InGaZnO$_4$ in the amorphous state, In atom (bonded to 5 O; 3.43 Å from the defect) at interstitial H (charge +1; as a hydroxyl; nearest metals Zn at 2.3 Å, Ga at 2.5 Å, Zn at 2.6 Å, Ga at 2.7 Å and Zn at 3.4 Å) | HSE06 on r2SCAN geometries (remark: such values missed their lab check, which had only other elements; a learned potential made the glass) | ¹¹⁵In C_Q: 328 MHz